Calculated properties

We ran HSE06 on Cu on Si's site near the interface of SiO2 on Si(001) (3.6 Å into the Si from interface 1) (remark: one site in one model; one charge is only metastable) and found that its trap energy E_T − E_V for the +1/0 transition, referenced to the Si valence band is -0.06 eV and its trap energy E_T − E_V for the -1/-2 transition, referenced to the Si valence band is 1.17 eV.
We ran r²SCAN on near-interfacial V_O (H added) in Si4O5N2/Si(001) (4.7 Å into the a-Si4O5N2 from interface 1) (remark: one site in one model; one charge is only metastable; its depth differs with its charge; the same calculation in HSE06 missed its lab check) and found that its trap energy E_T − E_V for the 0/-1 transition, referenced to the Si valence band is 1.33 eV.
We ran r²SCAN on a V_Si–H complex near the interface of HfSiO4 on Si(001) (interface 1 (HfSiO4 on the upper Si(001) face), 3.1 Å into the Si) (remark: one site in one model; one charge is only metastable; the defect moves or rebonds away from this site; its rebonding leaves an atom further out short of a bond; its depth differs with its charge; the same calculation in HSE06 missed its lab check) and found that its trap energy E_T − E_V for the +2/+1 transition, referenced to the Si valence band is -0.76 eV.